{"formula": "C3H6N2S", "sg": "P2_1/c, No. 14", "case": "1 GPa", "xc": "HSE06+D3(BJ)", "remark": "doubtful: the cells may differ in a second way, such as a distortion that only some of them made, so their differences needn't come from the stated change", "minimum optical phonon frequency ω_min at the Γ point (imaginary modes negative) [cm-1]": -45.07}
{"formula": "Pt3Cu3Ga2", "sg": "Pmmm, No. 47", "xc": "BEEF-vdW", "cell volume per atom [Å³/atom]": 14.3}